Calculated properties

With transition-state theory on r²SCAN+rVV10 (no better than guessing on published processes), we obtain for the initial uptake of tricarbonyl(trimethylenemethane)ruthenium after the inhibitor 1-hexyne (100 Pa; a layer with a one-molecule gap in each cell wherever it stays) on bare Ru(0001) surface relative to amorphous SiO2 with 4.1 OH nm⁻² (precursor at 10 Pa) (remark: this method missed its lab check on sticking probabilities; first steps on ideal surfaces, not a film's selectivity; one patch of a glass that a learned potential made; the reference surface relaxed to a lower form; the slab has a lower form; this approach missed its lab check on selectivity; uptake on Ru(0001) is rough) a log10 of the uptake rate ratio of Ru(0001) to SiO2 at 150 °C of -20.7.